Computed values

## cubic Cu (Fm-3m, no. 225), Au_Cu at the 1/2⟨110⟩ edge dislocation, slip vector 1/2⟨110⟩ on (111), line sense along ⟨112⟩, one defect per 8.7 Å of dislocation length
PBEsol results
distance from Au to its nearest atom (in the bulk): 2.58 Å
Löwdin charge of Au (in the bulk): 0.14 e

## Au atom inserted into amorphous As2Se3, net charge +1, mean of per-cell minimum-energy sites
r2SCAN results
remark: this method missed its lab check; a learned potential made the glass; the guest binds to a flaw of the glass in some cells
distance from Au to its nearest atom: 2.45 Å